Computed values

Li4Y3SbS8 (R-3m) by r2SCAN shifted to the HSE06 gap → calculated optical absorption onset relative to E_g 0.98 eV, absorption threshold for vertical transitions at α = 10 μm⁻¹ 3.34 eV, direct optical absorption coefficient α at λ = 589 nm 0.00 per μm, limiting efficiency of a 0.5-micrometre-thick solar cell based on the direct absorption spectrum 2.1 %
Tl3ScPu2Te6 (#12) by r2SCAN+rVV10 shifted to the HSE06 gap → calculated optical absorption onset relative to E_g 0.33 eV, absorption threshold for vertical transitions at α = 10 μm⁻¹ 2.40 eV, direct optical absorption coefficient α at λ = 589 nm 6.9 per μm, limiting efficiency of a 0.5-micrometre-thick solar cell based on the direct absorption spectrum 24.0 %
SrTe2F11 (#72) by r2SCAN shifted to the HSE06 gap → calculated optical absorption onset relative to E_g 0.06 eV, absorption threshold for vertical transitions at α = 10 μm⁻¹ 2.14 eV, direct optical absorption coefficient α at λ = 589 nm 1.1 per μm, limiting efficiency of a 0.5-micrometre-thick solar cell based on the direct absorption spectrum 16.2 %
As2OS2 (P-1) by r2SCAN+rVV10 shifted to the HSE06 gap → calculated optical absorption onset relative to E_g 0.35 eV, absorption threshold for vertical transitions at α = 10 μm⁻¹ 3.34 eV, direct optical absorption coefficient α at λ = 589 nm 0.00 per μm, limiting efficiency of a 0.5-micrometre-thick solar cell based on the direct absorption spectrum 12.6 %
KInNbCl6 (#163) by r2SCAN+rVV10 shifted to the HSE06 gap → calculated optical absorption onset relative to E_g 0.12 eV, absorption threshold for vertical transitions at α = 10 μm⁻¹ 1.33 eV, direct optical absorption coefficient α at λ = 589 nm 0.00 per μm, limiting efficiency of a 0.5-micrometre-thick solar cell based on the direct absorption spectrum 20.5 %
KAg4F7 (#8) by r2SCAN shifted to the HSE06 gap → calculated optical absorption onset relative to E_g 0.00 eV, absorption threshold for vertical transitions at α = 10 μm⁻¹ 2.21 eV, direct optical absorption coefficient α at λ = 589 nm 1.5 per μm, limiting efficiency of a 0.5-micrometre-thick solar cell based on the direct absorption spectrum 20.5 %
UO2I (Cmcm) by r2SCAN+rVV10 shifted to the HSE06 gap → calculated optical absorption onset relative to E_g 0.50 eV, absorption threshold for vertical transitions at α = 10 μm⁻¹ 2.44 eV, direct optical absorption coefficient α at λ = 589 nm 0.58 per μm, limiting efficiency of a 0.5-micrometre-thick solar cell based on the direct absorption spectrum 16.1 %
LaFeN2 (#152) by r2SCAN shifted to the HSE06 gap → calculated optical absorption onset relative to E_g 0.25 eV, absorption threshold for vertical transitions at α = 10 μm⁻¹ 2.74 eV, direct optical absorption coefficient α at λ = 589 nm 0.00 per μm, limiting efficiency of a 0.5-micrometre-thick solar cell based on the direct absorption spectrum 7.4 %
Rb3ScBi2 (#72) by r2SCAN shifted to the HSE06 gap+SOC → calculated optical absorption onset relative to E_g 0.54 eV, absorption threshold for vertical transitions at α = 10 μm⁻¹ 1.59 eV, direct optical absorption coefficient α at λ = 589 nm 21 per μm, limiting efficiency of a 0.5-micrometre-thick solar cell based on the direct absorption spectrum 15.8 %
C26H14Cl2N2O4 (#2) by r2SCAN+rVV10 shifted to the HSE06 gap → calculated optical absorption onset relative to E_g 0.08 eV, absorption threshold for vertical transitions at α = 10 μm⁻¹ 2.69 eV, direct optical absorption coefficient α at λ = 589 nm 1.2 per μm, limiting efficiency of a 0.5-micrometre-thick solar cell based on the direct absorption spectrum 18.6 %
CaLuCuSe2S (Cmcm) by r2SCAN shifted to the HSE06 gap → calculated optical absorption onset relative to E_g 0.82 eV, absorption threshold for vertical transitions at α = 10 μm⁻¹ 3.63 eV, direct optical absorption coefficient α at λ = 589 nm 0.00 per μm, limiting efficiency of a 0.5-micrometre-thick solar cell based on the direct absorption spectrum 7.6 %
Na3Sr2EuSb2As (#38) by r2SCAN+rVV10 shifted to the HSE06 gap → calculated optical absorption onset relative to E_g 0.00 eV, absorption threshold for vertical transitions at α = 10 μm⁻¹ 3.09 eV, direct optical absorption coefficient α at λ = 589 nm 4.7 per μm, limiting efficiency of a 0.5-micrometre-thick solar cell based on the direct absorption spectrum 31.5 %
Cd4OS3 (#31) by r2SCAN shifted to the HSE06 gap → calculated optical absorption onset relative to E_g 0.06 eV, absorption threshold for vertical transitions at α = 10 μm⁻¹ 3.07 eV, direct optical absorption coefficient α at λ = 589 nm 4.8 per μm, limiting efficiency of a 0.5-micrometre-thick solar cell based on the direct absorption spectrum 25.7 %
Gd2GeCl2 (#164) by r2SCAN+rVV10 shifted to the HSE06 gap → calculated optical absorption onset relative to E_g 0.36 eV, absorption threshold for vertical transitions at α = 10 μm⁻¹ 0.92 eV, direct optical absorption coefficient α at λ = 589 nm 21 per μm, limiting efficiency of a 0.5-micrometre-thick solar cell based on the direct absorption spectrum 9.8 %
KNaCuF6 (P312) by r2SCAN shifted to the HSE06 gap → calculated optical absorption onset relative to E_g 0.03 eV, absorption threshold for vertical transitions at α = 10 μm⁻¹ 3.47 eV, direct optical absorption coefficient α at λ = 589 nm 2.1 per μm, limiting efficiency of a 0.5-micrometre-thick solar cell based on the direct absorption spectrum 7.0 %
KBiO2 (#15) by r2SCAN shifted to the HSE06 gap → calculated optical absorption onset relative to E_g 0.83 eV, absorption threshold for vertical transitions at α = 10 μm⁻¹ 4.14 eV, direct optical absorption coefficient α at λ = 589 nm 0.00 per μm, limiting efficiency of a 0.5-micrometre-thick solar cell based on the direct absorption spectrum 2.4 %
IrBiAs (#14) by r2SCAN shifted to the HSE06 gap+SOC → calculated optical absorption onset relative to E_g 0.18 eV, absorption threshold for vertical transitions at α = 10 μm⁻¹ 1.08 eV, direct optical absorption coefficient α at λ = 589 nm 45 per μm, limiting efficiency of a 0.5-micrometre-thick solar cell based on the direct absorption spectrum 6.7 %
Na2CuHgCl6 (P1) by r2SCAN+rVV10 shifted to the HSE06 gap → calculated optical absorption onset relative to E_g 0.02 eV, absorption threshold for vertical transitions at α = 10 μm⁻¹ 3.67 eV, direct optical absorption coefficient α at λ = 589 nm 0.00 per μm, limiting efficiency of a 0.5-micrometre-thick solar cell based on the direct absorption spectrum 6.9 %
Y2InNpO8 (#65) by r2SCAN shifted to the HSE06 gap+SOC → calculated optical absorption onset relative to E_g 0.14 eV, absorption threshold for vertical transitions at α = 10 μm⁻¹ 3.96 eV, direct optical absorption coefficient α at λ = 589 nm 0.00 per μm, limiting efficiency of a 0.5-micrometre-thick solar cell based on the direct absorption spectrum 8.9 %
CoV5(PO4)6 (#1) by r2SCAN+U shifted to the HSE06 gap → calculated optical absorption onset relative to E_g 0.01 eV, absorption threshold for vertical transitions at α = 10 μm⁻¹ 0.72 eV, direct optical absorption coefficient α at λ = 589 nm 3.7 per μm, limiting efficiency of a 0.5-micrometre-thick solar cell based on the direct absorption spectrum 17.1 %
Au2F5 (#2) by r2SCAN shifted to the HSE06 gap → calculated optical absorption onset relative to E_g 0.14 eV, absorption threshold for vertical transitions at α = 10 μm⁻¹ 1.95 eV, direct optical absorption coefficient α at λ = 589 nm 18 per μm, limiting efficiency of a 0.5-micrometre-thick solar cell based on the direct absorption spectrum 24.6 %
GdYBr3 (#12) by r2SCAN+rVV10 shifted to the HSE06 gap → calculated optical absorption onset relative to E_g 0.16 eV, absorption threshold for vertical transitions at α = 10 μm⁻¹ 1.49 eV, direct optical absorption coefficient α at λ = 589 nm 28 per μm, limiting efficiency of a 0.5-micrometre-thick solar cell based on the direct absorption spectrum 25.9 %
In2Ga3As3S3 (#25) by r2SCAN+rVV10 shifted to the HSE06 gap → calculated optical absorption onset relative to E_g 0.19 eV, absorption threshold for vertical transitions at α = 10 μm⁻¹ 3.03 eV, direct optical absorption coefficient α at λ = 589 nm 2.0 per μm, limiting efficiency of a 0.5-micrometre-thick solar cell based on the direct absorption spectrum 22.7 %
Ca5GeSb2 (#62) by r2SCAN+rVV10 shifted to the HSE06 gap → calculated optical absorption onset relative to E_g 0.51 eV, absorption threshold for vertical transitions at α = 10 μm⁻¹ 1.64 eV, direct optical absorption coefficient α at λ = 589 nm 25 per μm, limiting efficiency of a 0.5-micrometre-thick solar cell based on the direct absorption spectrum 14.9 %